DFT results

an orthorhombic CoSbS(010) slab in No. 29 (slab: large) was studied in the study of adsorption in HSE06 (starting from r2SCAN+rVV10's structures), where its ΔE_ads(CO) at the HSE06 level equals -1.43 eV. Within the study of adsorption in HSE06 (starting from r2SCAN's structures), a monoclinic W4Mg2CuLuO16(010) slab in No. 13 (slab: large) is found to have a ΔE_ads(CO) at the HSE06 level of -0.25 eV. a monoclinic Zn3TeS2(010) slab in No. 9 was studied in the study of adsorption in HSE06 (starting from r2SCAN's structures), where its ΔE_ads(CO) at the HSE06 level equals -0.20 eV. Within the study of adsorption in HSE06 (starting from r2SCAN's structures), the (001) surface of Pt8PTe7 in Cm (remark: on one of two sides that nearly tie) is found to have a ΔE_ads(CO) at the HSE06 level of 0.05 eV and a ΔE_ads(H) − ΔE_ads(CO) (HSE06) of -0.28 eV. an orthorhombic IrSnPdSbS2(010) slab in No. 29 (slab: large) was studied in the study of adsorption in HSE06 (starting from r2SCAN+rVV10's structures), where its ΔE_ads(CO) at the HSE06 level equals -1.61 eV. a tetragonal ZnCu2SiSe2S2(100) slab in No. 116 (slab: large) was studied in the study of adsorption in HSE06 (starting from r2SCAN's structures), where its ΔE_ads(CO) at the HSE06 level equals -0.72 eV. Within the study of adsorption in HSE06 (starting from r2SCAN's structures), the (0001) surface of K8Sc9Zr18O18N18 in P3m1 is found to have a ΔE_ads(CO) at the HSE06 level of -0.15 eV. a trigonal PaLi2Cl6(0001) slab in No. 163 (slab: large) was studied in the study of adsorption in HSE06 (starting from r2SCAN+rVV10's structures), where its ΔE_ads(CO) at the HSE06 level equals -0.09 eV. The (100) surface of BaAgCuSiSe4 in I-4 (slab: large) was studied in the study of adsorption in HSE06 (starting from r2SCAN's structures), where its ΔE_ads(CO) at the HSE06 level equals -0.34 eV. a wurtzite AlAs(10-10) slab (slab: large) was studied in the study of adsorption in HSE06 (starting from r2SCAN's structures), where its ΔE_ads(CO) at the HSE06 level equals -0.45 eV. Within the study of adsorption in HSE06 (starting from r2SCAN's structures), a trigonal NiHf2Ge2PS(0001) slab in No. 164 is found to have a ΔE_ads(CO) at the HSE06 level of 0.01 eV. Within the study of adsorption in HSE06 (starting from r2SCAN's structures), a monoclinic Hf2CuLiN2Se2(001) slab in No. 10 (slab: large) is found to have a ΔE_ads(CO) at the HSE06 level of -0.95 eV. Within the study of adsorption in HSE06 (starting from r2SCAN+rVV10's structures), a monoclinic HfGeSe4(011) slab in No. 14 (slab: large) is found to have a ΔE_ads(CO) at the HSE06 level of -0.60 eV. a monoclinic Nb8KO14(201) slab in No. 12 was studied in the study of adsorption in HSE06 (starting from r2SCAN's structures), where its ΔE_ads(CO) at the HSE06 level equals -1.29 eV. a monoclinic Ca4GeI4(001) slab in No. 12 (slab: large) was studied in the study of adsorption in HSE06 (starting from r2SCAN+rVV10's structures), where its ΔE_ads(CO) at the HSE06 level equals -0.27 eV. an orthorhombic Al3Pt(010) slab in No. 63 was studied in the study of adsorption in HSE06 (starting from r2SCAN's structures), where its ΔE_ads(CO) at the HSE06 level equals -0.94 eV. Within the study of adsorption in HSE06 (starting from r2SCAN's structures), the (10-1) surface of CuZn4AlS6 in C2 is found to have a ΔE_ads(CO) at the HSE06 level of -0.62 eV. a tetragonal ordered Cd0.5Zn0.5S(112) slab in No. 115 was studied in the study of adsorption in HSE06 (starting from r2SCAN's structures), where its ΔE_ads(CO) at the HSE06 level equals -0.23 eV. Within the study of adsorption in HSE06 (starting from r2SCAN+rVV10's structures), a chalcopyrite GaCuSe2(110) slab (slab: large) is found to have a ΔE_ads(CO) at the HSE06 level of -0.47 eV. a triclinic NbBi2AgTe2O10(100) slab in No. 2 (slab: large) was studied in the study of adsorption in HSE06 (starting from r2SCAN's structures), where its ΔE_ads(CO) at the HSE06 level equals -0.72 eV. Within the study of adsorption in HSE06 (starting from r2SCAN's structures), the (111) surface of MnF2 in Fm-3m is found to have a ΔE_ads(CO) at the HSE06 level of -0.20 eV. Within the study of adsorption in HSE06 (starting from r2SCAN's structures), a rhombohedral V3Ge2C2(0001) slab in No. 166 is found to have a ΔE_ads(CO) at the HSE06 level of -0.09 eV. Within the study of adsorption in HSE06 (starting from r2SCAN+rVV10's structures), the (101) surface of BaHfSe3 in Pnma is found to have a ΔE_ads(CO) at the HSE06 level of -0.19 eV. Within the study of adsorption in HSE06 (starting from r2SCAN+rVV10's structures), an orthorhombic AlAg2F5(001) slab in No. 71 (slab: large) is found to have a ΔE_ads(CO) at the HSE06 level of -0.38 eV.